DFT results

At the PET-OMAD-S (machine-learned potential) level, LaAu₄Al₃ (P4/mmm) shows an average volume per atom of 19.6 Å^3/atom.
At the PBEsol+DMFT level, MnC₁₈N₅H₁₆O₄ (P-1) (+4.5% uniaxial strain along [001]) shows a maximum long-time d-shell magnetic moment in the paramagnetic phase of 3.851 Bohr magnetons and an instantaneous d-shell moment (maximum over sites) of 3.944 Bohr magnetons.